Simulation summary

We ran AM05 on rhombohedral BaReF6 (space group No. 166) (remark: doubtful: it includes the strain energy of another functional's geometry) and found that its ΔH_f is -2.7 eV atom⁻¹.

We ran PBEsol+D3 on orthorhombic Ga3AlNAs3 (space group No. 25) (remark: doubtful: it includes the strain energy of another functional's geometry) and found that its ΔH_f is -0.3 eV atom⁻¹.